r2SCANh predicts that monoclinic Hg2Mg3STe3Se (Pm, #6) (remark: doubtful: it includes the strain energy of another functional's geometry) has an energy of mixing from Hg2Mg3SSe4 and Hg2Mg3STe4 in the R3m structure of -1.496 meV/atom.